Simulation summary

rhombohedral barium zirconium borate (R-3, #148)
functional: DFT-r2SCAN
MCIA on the germanium (001) substrate for mismatch up to 2%: 225 Å²
misfit strain for the best simple lattice match to Ge(001): 9.5 %